DFT results

| compound | space group | system | functional | remark | result |
|---|---|---|---|---|---|
| Ti2SnN | P63/mmc | (11-20) surface, 4.7 Å film | r²SCAN+SOC | - | work function 3.43 eV |
| WCu4Al3 | P4/mmm | - | EAM (force field) | doubtful: it relaxed to a cell whose proportions differ from the given one's by over 8% | elastic constant C44 57.17 GPa; Poisson's ratio (Hill average) 0.367; longitudinal speed of sound in a polycrystal 4.495 km/s; transverse speed of sound in a polycrystal 2.059 km/s; elastic Debye temperature 284.4 K |
| indium monoarsenide | - | - | r2SCAN | - | calculated gap between filled and empty levels 0.081 eV |
| AgNiTi | I4mm | (110)-oriented surface, 13.4 Å slab | HSE06 | - | work function 4.44 eV |
| thortveitite-type indium pyrosilicate | - | point defect Ga$_\text{In}$, 1 in every 8 substituted | optB88-vdW | doubtful: it includes the strain energy of another functional's geometry | substitution energy -0.27 eV |
| In$_2$La$_3$Zn | P-3m1 | (10-10)-oriented surface, 9.4 Å slab | N12 | doubtful: it includes the strain energy of another functional's geometry | surface energy 0.91 J/m² |
| C$_2$N$_4$Ti$_5$V | Cm | - | mBEEF | - | density of states within about 0.4 eV of the Fermi level 0.377 states/eV per atom |
| AsO$_3$Sc | R3m | point defect Sn$_\text{As}$, 1 in every 7 substituted | PBEsol | doubtful: two programs disagree under PBEsol | largest spin moment on one atom 0.361 μB |